r2SCAN meta-GGA run on Os (P63/mmc), Al at a substitutional site (remark: not checked against measurements) finished: impurity formation energy of Al with μ_Al = E_bulk(Al) = -0.16 eV
optB86b-vdW on r²SCAN geometries run on CoSi2 (Fm-3m), Ge-for-Si substitution, chemical potentials bounded by the elemental phases or spontaneous vacancy formation, competing compounds not considered (remark: not checked against measurements) finished: solution energy of Ge under Co-rich conditions, relative to bulk Ge = 0.01 eV, solution energy of Ge under Si-rich conditions, relative to bulk Ge = 0.68 eV
r²SCAN+rVV10 on r²SCAN geometries run on interstitial Sr in organosilicate glass (SiCOH) with a CH3/Si ratio of 2/3, +1 charge state, Fermi level at the middle of the gap, averaged over supercells using the most stable site in each (remark: not checked against measurements; the glass is a bond-switching model) finished: E_sol vs. bulk Sr = -0.66 eV, E_sol (ref. free Sr atom) = -2.64 eV
r²SCAN+rVV10 run on organosilicate glass (SiCOH) with CH2 as a quarter of its bridges (modelled as Si32C16O48H32), one HCl molecule, at one cell's lowest site, centred 2.61 Å from the nearest atom of the undisturbed glass, closest contact H to O 2.00 Å (remark: not checked against measurements; the glass is a bond-switching model) finished: solution energy (relative to the free gas, negative if bound) = -0.47 eV, zero-point energy (ZPE) contribution to the energy of solution = 0.05 eV
r2SCAN meta-GGA run on IrO2 (P42/mnm), interstitial F, lowest-energy site, F coordinated by 2 Ir and 6 O, F from HF with H2 as by-product (remark: not checked against measurements) finished: solution energy without ZPE correction = 4.71 eV, zero-point-corrected energy of solution ΔE_sol = 4.67 eV
DD-PBE0 on r²SCAN geometries run on an extra Mo atom in amorphous GeO2, charge +1, Fermi level at mid-gap, mean over cells' lowest sites (remark: not checked against measurements; a learned potential made the glass) finished: E_sol (ref. free Mo atom) = -5.30 eV
HSE06 on r²SCAN geometries run on single interstitial Al atom in a-InGaZnO4, +3 charge state, Fermi level at the middle of the gap, averaged over supercells using the most stable site in each (remark: not checked against measurements; a learned potential made the glass) finished: E_sol (ref. free Al atom) = -10.85 eV
PBEsol on r²SCAN geometries run on MoSi2 (I4/mmm), Al-for-Si substitution, chemical potentials bounded by the elemental phases or spontaneous vacancy formation, competing compounds not considered (remark: not checked against measurements; may not be converged with the cell's size) finished: solution energy of Al under Mo-rich conditions, relative to bulk Al = -0.64 eV, solution energy of Al under Si-rich conditions, relative to bulk Al = 0.26 eV
r2SCAN meta-GGA run on Pt (Fm-3m), C–vacancy complex, C coordination: 5 Pt, incl. E_f(vacancy), C source: CH4, H2 released (remark: not checked against measurements; run without spin, though r2SCAN would give the crystal moments) finished: solution energy without ZPE correction = 3.39 eV, zero-point-corrected energy of solution ΔE_sol = 2.83 eV
DD-PBE0 on r²SCAN geometries run on single interstitial Al atom in a-Sc2O3, +3 charge state, Fermi level at the middle of the gap, averaged over supercells using the most stable site in each (remark: not checked against measurements; a learned potential made the glass; the glass settled further in some cells) finished: E_sol (ref. free Al atom) = -7.99 eV
PBEsol on rescaled r²SCAN geometries run on Pd2Si (P-62m), O trapped at a vacancy of Si, the lowest of the inequivalent Si sites, O next to 1 Si, host Si displaced off the lattice sites, including the vacancy's formation, O taken from O2 gas, removed Si referred to the pure element (remark: not checked against measurements) finished: solution energy without ZPE correction = 2.03 eV, dissolution energy with r2SCAN zero-point correction = 2.03 eV
rev-vdW-DF2 on r²SCAN+rVV10 geometries run on Si42C10O64 model of amorphous silicon oxycarbide containing 9 at.% carbon and no hydrogen, one He atom, at one cell's lowest site, centred 2.97 Å from the nearest atom of the undisturbed glass, closest contacts He to O 2.98 Å and He to O 2.98 Å (remark: not checked against measurements; the glass is a bond-switching model) finished: solution energy (relative to the free gas, negative if bound) = -0.05 eV
r2SCAN meta-GGA run on Ti (P63/mmc), interstitial B, energetically favored site, boron surrounded by 6 Ti, supplied by B2H6 decomposition giving off H2 (remark: this method missed its lab check on heats of solution) finished: solution energy without ZPE correction = -0.28 eV, zero-point-corrected energy of solution ΔE_sol = -0.62 eV
PBEsol on rescaled r²SCAN geometries run on Ru (P63/mmc), Br trapped at a vacancy, Br next to 12 Ru, including the vacancy's formation, Br taken from Br2 gas (remark: not checked against measurements) finished: solution energy without ZPE correction = 3.61 eV, dissolution energy with r2SCAN zero-point correction = 3.61 eV
RPBE on rescaled r²SCAN geometries run on MoP (P-6m2), bound H–vacancy pair, with the vacancy on the Mo site,, Mo vacancy creation plus H insertion beside 2 Mo, chemical potentials set by H2 gas and pure molybdenum (remark: not checked against measurements) finished: solution energy without ZPE correction = 2.28 eV, dissolution energy with r2SCAN zero-point correction = 2.33 eV
PBEsol on r²SCAN geometries run on WSi2 (I4/mmm), Co on Si's site (remark: not checked against measurements; may not be converged with the cell's size; the lone guest isn't fully relaxed) finished: E_sol(Co), μ_Co = E_bulk(Co), μ_Si = E_bulk(Si) = 2.06 eV
r2SCAN meta-GGA run on an extra Ru atom in amorphous Ga2O3, charge -1, Fermi level at mid-gap, mean over cells' lowest sites (remark: not checked against measurements; a learned potential made the glass; charge or spin leaves the guest in some cells) finished: E_sol vs. bulk Ru = 4.09 eV, E_sol (ref. free Ru atom) = -2.18 eV
PBEsol on rescaled r²SCAN geometries run on CoAl (Pm-3m), bound C–vacancy pair, with the vacancy on the Co site,, C adjacent to 1 Co and 4 Al, including the cost of creating the vacancy, diamond as C source, elemental reservoir for the removed Co (remark: not checked against measurements; run without spin, though r2SCAN would give the crystal moments) finished: solution energy without ZPE correction = 4.25 eV
rev-vdW-DF2 on r²SCAN+rVV10 geometries run on a-C:H (36 at.% H, C96H54), one H2O molecule, lowest-energy site in one cell, centered 2.15 Å from the nearest atom of the pristine glass, shortest contact H–C 2.06 Å (remark: not checked against measurements; the glass is a bond-switching model; for the intact gas, which may also react with the glass) finished: solution energy (relative to the free gas, negative if bound) = -0.36 eV
r2SCAN meta-GGA run on an extra Cu atom in amorphous SiBCN with 8% H, charge -1, Fermi level at mid-gap, mean over cells' lowest sites (remark: not checked against measurements; the glass is a bond-switching model; the guest binds to a flaw of the glass in some cells; the glass settled further in some cells) finished: E_sol vs. bulk Cu = 0.03 eV, E_sol (ref. free Cu atom) = -3.86 eV
r2SCAN meta-GGA run on CuAl2 (I4/mcm), bound P–vacancy pair, with the vacancy on the Al site,, P coordinated by 2 Cu and 4 Al, vacancy formation energy included, P referenced to P2 gas and removed Al to elemental Al (remark: not checked against measurements) finished: solution energy without ZPE correction = -0.40 eV, zero-point-corrected energy of solution ΔE_sol = -0.38 eV
r2SCAN meta-GGA run on Al3Sc (Pm-3m), Mg-for-Sc substitution (remark: not checked against measurements) finished: E_sol(Mg), μ_Mg = E_bulk(Mg), μ_Sc = E_bulk(Sc) = 2.31 eV
r²SCAN on r²SCAN+rVV10 geometries run on SiBCN glass (H atomic fraction 8%, model stoichiometry Si28B24N54C8H10), one H2O molecule, lowest-energy site in one cell, centered 1.9 Å from the nearest atom of the pristine glass, shortest contact O–B 1.61 Å (remark: not checked against measurements; the glass is a bond-switching model; for the intact gas, which may also react with the glass) finished: solution energy (relative to the free gas, negative if bound) = -0.86 eV
r²SCAN+rVV10 on rescaled r²SCAN geometries run on RuSi (Pm-3m), bound Cl–vacancy pair, with the vacancy on the Ru site,, Cl coordinated by 6 Si and 2 Ru, vacancy formation energy included, Cl referenced to Cl2 gas and removed Ru to elemental Ru (remark: not checked against measurements) finished: solution energy without ZPE correction = 6.24 eV, dissolution energy with r2SCAN zero-point correction = 6.26 eV